Computed values

r2SCAN on HSE06 geometries predicts that B on N's site in BN (F-43m) (charge -1, spin 1/2, about C3v symmetry, nucleus: N with 4 B at 1.55 to 1.57 Å, 2.64 Å from the atom with the most spin, mean of 3 alike) has a quadrupolar coupling constant CQ for nitrogen-14 of 0.28 MHz and a Voronoi spin population of the atom of 0.026 electrons.